Simulation summary

Calculations on trigonal HfN3TaV (P3m1, no. 156) with MS2 yield a formation energy of -1.25 eV/atom.
Calculations on tetragonal CaGe4O4 (I41/amd, no. 141) with BEEF-vdW (remark: doubtful: it relaxed to a cell whose proportions differ from the given one's by over 8%) yield a formation energy of -0.86 eV/atom.
With LDA, we obtain for rhombohedral AsLiSn (R-3m, no. 166) (remark: doubtful: it includes the strain energy of another functional's geometry) a formation energy of -0.38 eV/atom.
Calculations on RuBi2O6 (C2/m) with PBEsol yield a formation energy of -1.19 eV/atom.
With MS-B86bl, we obtain for tetragonal Al4Ge2NiSc2 (I4/mmm, no. 139) (remark: doubtful: it includes the strain energy of another functional's geometry) a formation energy of -0.59 eV/atom.
Calculations on tetragonal MgSbSr (I4/mmm, no. 139) with PET-MAD-S 1.6 (machine-learned potential) yield a formation energy of -0.86 eV/atom.
Calculations on tetragonal CoFe4IrSi2 (P-4m2, no. 115) with r²SCAN yield a formation energy of -0.34 eV/atom.
Calculations on hexagonal Nb2Sn (P63/mmc, no. 194) with HSE06 (remark: doubtful: it includes the strain energy of another functional's geometry) yield a formation energy of -0.09 eV/atom.